First-principles data

crystal, symmetry, case, functional, remark, ρ(300 K) [μΩ·cm], measured
CaHfIr2Al, I-4m2, -, DFT-PBEsol, -, 25, -
Hf2NbGa, No. 123, -, DFT-r2SCAN, -, 42, -
Mg3ZnAl3Ge2, No. 189, -, DFT-r2SCAN, -, 24, -
HfNb3Ti2N6, P3m1, on the lattice of HfNb3V2N6, DFT-PBEsol, -, 54, -
VWCN, No. 6, lattice fixed to that of TaWCN, DFT-PBEsol, doubtful, 29, -
Zr3Ir2In3, No. 189, -, DFT-r2SCAN, -, 28, -
Zr4MoAl3, No. 139, -, DFT-PBEsol, doubtful: it relaxed to a cell whose proportions differ from the given one's by over 8%, 49, -
Ti2Ru4NiAl3, No. 99, -, DFT-r2SCAN, -, 21, -
Be2Zn, Fd-3m, -, DFT-r2SCAN, -, 10, -
NbRuIrCo, No. 47, -, DFT-PBEsol, -, 12, -
Ru2PtAl3, Cmmm, -, DFT-r2SCAN, -, 4, -
Y2NiCuC, No. 123, -, DFT-PBEsol, -, 23, -
Hf2MoVN2, No. 6, -, DFT-PBEsol, -, 42, -
Mg2Sc2Zr, No. 139, -, DFT-r2SCAN, -, 37, -
SrLaNi4, No. 216, -, DFT-PBEsol, -, 46, -
TaAuPtPd, No. 119, -, DFT-PBEsol, -, 37, -
Ti2TaSn, Ama2, -, DFT-r2SCAN, doubtful, 166, -
Y2Pt2Zn, No. 71, -, DFT-PBEsol, -, 25, -
Hf2IrAl3, No. 166, -, DFT-PBEsol, -, 28, -
Li2Zn3Al, R-3m, -, DFT-PBEsol, -, 12, -
PtAl3, No. 63, -, DFT-r2SCAN, -, 10, -
Zr6CuIn, No. 200, -, DFT-r2SCAN, -, 58, -
BaAu, No. 194, -, DFT-PBEsol, -, 25, -
Sc2Ni2Zn, No. 71, -, DFT-PBEsol, -, 20, -
Ti3TaAl4, No. 12, -, DFT-PBEsol, -, 23, -
Cu5Sn, No. 216, -, DFT-PBEsol, -, 18, Cu5Sn (phase not stated): resistivity 27.5 μΩ cm (298 K)
CaPd2PAs, No. 107, -, DFT-r2SCAN, -, 25, -
GeSi2C2Sn, P3m1, +3.6% shear strain between [1-100] and [11-20], DFT-r2SCAN, -, 50, -
LaPtZn, P-6m2, -, DFT-PBEsol, -, 32, -
LaYRu2Si2, No. 99, -, DFT-r2SCAN, -, 79, -
Hf4RhCu, P4/mmm, on the lattice of Hf4RhAu, DFT-PBEsol, -, 27, -
fcc Pt, -, +1% uniaxial strain parallel to [111], DFT-PBEsol, -, 8, unstrained Pt (Fm-3m): resistivity 10.6 μΩ cm (bulk)